Simulation summary

Rb₂PtTe₂ (Immm, orthorhombic) was studied in r2SCAN, where its formation energy equals -0.96 eV/atom.

Within r2SCAN, ZnSO₄ (P4̄3n, cubic) is found to have a formation energy of -1.54 eV/atom. As measured, ZnSO4 (orthorhombic, Pnma) has a formation enthalpy of -982.8 kJ/mol (298 K).

EuIrGaSn (Cmc21) was studied in LDA, where its formation energy equals -0.66 eV/atom.

ZnAl₂S₄ (P4̄2c, tetragonal) was studied in r2SCAN, where its formation energy equals -0.94 eV/atom.